First-principles data

We ran a calculation of effective masses (r2SCAN on HSE06's structure, without spin-orbit coupling) on Cl (space group Cmce) and found that its density-of-states mass of the electrons is 5.10 mₑ, its density-of-states mass of the holes is 14.47 mₑ, its mean hole mass is 6.47 mₑ, its electrons' least distance to the next band, among the states near their edge is 0.33 eV, its electron mass in the lightest direction is 2.16 mₑ and its electron mass in the heaviest direction is 11.57 mₑ. When Mg2AsN3 (space group Cmc21) is calculated with a calculation of effective masses (r2SCAN on HSE06's structure, without spin-orbit coupling), the density-of-states mass of the electrons is 0.30 mₑ, the density-of-states mass of the holes is 2.98 mₑ, the mean hole mass is 1.43 mₑ, the electrons' least distance to the next band, among the states near their edge is 1.69 eV, the electron mass in the lightest direction is 0.27 mₑ and the electron mass in the heaviest direction is 0.33 mₑ. When zircon-type LuAsO4 is calculated with a calculation of effective masses (r2SCAN on HSE06's structure, without spin-orbit coupling), the density-of-states mass of the electrons is 0.43 mₑ, the density-of-states mass of the holes is 8.48 mₑ, the mean hole mass is 3.40 mₑ, the electrons' least distance to the next band, among the states near their edge is 2.08 eV, the electron mass in the lightest direction is 0.40 mₑ and the electron mass in the heaviest direction is 0.46 mₑ. We ran r2SCAN+U+rVV10, without spin-orbit coupling, at 300 K on BaTiF6 (space group R-3m) and found that its density-of-states mass of the electrons is 13.27 mₑ and its density-of-states mass of the holes is 3.82 mₑ. When CsHgI3 (space group C2/m) is calculated with r2SCAN+rVV10, the density-of-states mass of the electrons is 0.42 mₑ, the density-of-states mass of the holes is 1.16 mₑ, the electrons' least distance to the next band, among the states near their edge is 0.19 eV, the electron mass in the lightest direction is 0.28 mₑ, the electron mass in the heaviest direction is 0.75 mₑ and the distance from the electrons' edge to the other spin's is 0.00 eV. When YAlTe3 (space group Ama2) is calculated with r2SCAN+rVV10, the density-of-states mass of the electrons is 1.02 mₑ, the density-of-states mass of the holes is 0.69 mₑ, the electrons' least distance to the next band, among the states near their edge is 0.14 eV, the electron mass in the lightest direction is 0.20 mₑ, the electron mass in the heaviest direction is 28.02 mₑ and the distance from the electrons' edge to the other spin's is 0.00 eV. When Li2SnTeO6 (space group Pnn2) is calculated with DFT (r2SCAN), the density-of-states mass of the electrons is 0.46 mₑ, the density-of-states mass of the holes is 3.78 mₑ, the electrons' least distance to the next band, among the states near their edge is 1.59 eV, the electron mass in the lightest direction is 0.40 mₑ, the electron mass in the heaviest direction is 0.59 mₑ and the distance from the electrons' edge to the other spin's is 0.00 eV. When InAlO3 (space group P63/mmc) is calculated with DFT (r2SCAN), the density-of-states mass of the electrons is 0.30 mₑ, the density-of-states mass of the holes is 6.23 mₑ, the electrons' least distance to the next band, among the states near their edge is 1.45 eV, the electron mass in the lightest direction is 0.30 mₑ, the electron mass in the heaviest direction is 0.31 mₑ and the distance from the electrons' edge to the other spin's is 0.00 eV.